Calculations on the recoil ejection of AlF2 from the surface of a-Al$_{2}$O$_{3}$ with OH (reconstructed) + 5.4 HF nm⁻² (kick along the outward normal to the group AlF2 as a whole, which has 2 Al-O and 1 Al-F bonds to the surface and whose Al lies 1.29 Å below the highest atom, 1.11 nm² cell at 0 K, one trajectory after a recoil of 10.2 eV) with r2SCAN molecular dynamics (remark: may be off, as the trajectory didn't conserve energy well; a learned potential made the glass) yield an AlF$_{3}$(OH$_{2}$) desorption angle, measured from the normal as it comes clear of 44 deg, an in-plane translational energy of AlF$_{3}$(OH$_{2}$) on leaving the surface of 0.63 eV, a rovibrational kinetic energy of AlF$_{3}$(OH$_{2}$) as it clears the surface of 0.96 eV, a kinetic energy of the substrate when the AlF$_{3}$(OH$_{2}$) group clears the surface of 2.14 eV and a maximum atomic displacement in the slab as the AlF$_{3}$(OH$_{2}$) clears the surface of 2.64 Å.